## amorphous SiO2 with 4.1 Si-CH3 per nm², one impact of a neutral 25 eV Kr atom, incident along the normal, aimed at a point 0.1 Å from the highest Si atom, on a line that passes 1.28 Å from H 1.7 Å above the top and 1.40 Å from C 0.8 Å above the top, slab at 0 K, at the moment of the greatest force on the projectile
r²SCAN+rVV10 on r²SCAN geometries results
remark: not checked against measurements; one trajectory, not a mean; a learned potential made the glass
potential energy (relative to the slab at rest and the projectile far away): 11.24 eV

## fluorinated monoclinic HfO2(-111), with 18.3 F per nm², ligand transfer F* + TiCl4 → Cl* + TiFCl3, which hands Cl to a top Hf atom (originally bonded to 5 F and 3 O; already with 2 Cl in place of as many F; already 2.8 Å from its original site), 1.31 nm² cell
ωB97M-V//r²SCAN+rVV10 results
remark: not checked against measurements; the starting surface has a lower form; the surface is metastable, as it has a lower form
energy of the most strongly bound state found (relative to the separated reactants): -1.60 eV
reaction energy (from the most strongly bound state found to the separated products): 1.74 eV